Calculated properties

Task: estimate the MACE-MPA-0 (machine-learned potential) result for rhombohedral Sn4P7N (R3).
Answer: bulk modulus 44 GPa